Crystal & Symmetry & Case & Method & Remark & Energy of formation [eV] \\
\hline
RhPt & R-3m & neutral Rh vacancy, 32-atom cell, Rh-rich & PBEsol & - & 1.47 \\
ordered TiTa0.5Nb0.5C2 & R3m, rhombohedral & Ti_Nb[0], relative to the pure elements, supercell of 32 atoms & PBEsol & - & -0.76 \\
δ-MoN & P63mc, hexagonal & V_N[0] (site 2 of 2), 32-atom host supercell, Mo-rich regime & PBE & - & 0.89 \\
Si6CGe5 & Pmm2 & neutral C-on-Si antisite (site 4 of 4), 48-atom cell, from the pure elements & PET-OMAD-S (machine-learned potential) & - & 1.68 \\
ordered Ge0.4Si0.6O2 & C2, monoclinic & V_Si[0] (site 1 of 2), relative to the pure elements, supercell of 30 atoms & r²SCAN & doubtful: it includes the strain energy of another functional's geometry & 13.09 \\
Nb3CN2 & P-6m2, hexagonal & N_C[0], relative to the pure elements, supercell of 24 atoms & LDA & doubtful: it includes the strain energy of another functional's geometry & -2.56 \\
3C-SiC & F-43m & neutral H interstitial, 54-atom cell, C-rich & WC & doubtful: it includes the strain energy of another functional's geometry & 2.37 \\
Ga5AlSb6 & P3m1, trigonal & V_Sb[0] (site 1 of 6), relative to the pure elements, supercell of 36 atoms & MACE-MPA-0 (machine-learned potential) & doubtful & 2.53 \\